Compound, Symmetry, Functional, Total magnetic moment per atom [μB per atom]
NaLi2AlF6, "Pna2_1, no. 33", PBE0, 0.00
CePd3Al6, "P6/mmm, no. 191", DFT (PBE), 0.07
NbFeAs, "Pnma, no. 62", r2SCAN meta-GGA, 0.00
barium hexafluorozirconate (BaZrF6), "Cmme, no. 67", HSE06 hybrid DFT, 0.00
RuVF6, "R-3, no. 148", r²SCAN+rVV10, 0.12
Sr2CrMn2As2O2, "I4/mmm, no. 139", r2SCAN meta-GGA, 0.00
CsPb2BrF4, "P4/mmm, no. 123", r²SCAN+rVV10, 0.00
rocksalt cesium fluoride, -, r2SCAN meta-GGA, 0.00
LiNiSn, "P6_3/mmc, no. 194", r2SCAN meta-GGA, 0.00
CsTaB2O6, "Cm, no. 8", r²SCAN+rVV10, 0.00
Ta5B3N, "Cmcm, no. 63", r2SCAN meta-GGA, 0.00
Nb5Si4, "Cmce, no. 64", r2SCAN meta-GGA, 0.00